Simulation summary

| Formula | Space group | Theory | Result |
|---|---|---|---|
| ErPtGa | #62 | r2SCAN meta-GGA | main component V_zz of the EFG tensor at Pt 29.7 ×10²¹ V/m²; electric field gradient asymmetry η at the platinum nucleus 0.34 |
| Ba5Ge2As | #140 | r2SCAN meta-GGA | mean atomic volume 37 Å3/atom |